Computed values

* CuSiP2 in I-42d: r2SCAN meta-GGA field gradient Vzz (P) 3.96 ×10²¹ V/m², field gradient's asymmetry (P) 0.84